First-principles data

PBEsol+U gives CdZnAl3GaO8 in R3m a hole effective mass mh* harmonically averaged over directions of 1.096 m_e and an excess enthalpy over a mechanical mixture of F-43m CdZnGa4O8 and F-43m CdZnAl4O8 of 3.785 meV per atom.
HSE06@PBE predicts that the (100) surface of KMgSb in P4/nmm (19.4 Å film) has a theoretical band gap Eg of 1.59 eV.
DFT-PBE predicts that the (10-10) surface of Sc2VN3 in P-3m1 (10.7 Å film) has a work function of 2.99 eV.
PBE0@PBE gives B1 PbTe(110) (13.6 Å slab) a theoretical direct gap Eg,dir of 1.836 eV. Measurements on bulk PbTe (rocksalt, Fm-3m) find a smallest direct gap of 0.32 eV (300 K, direct).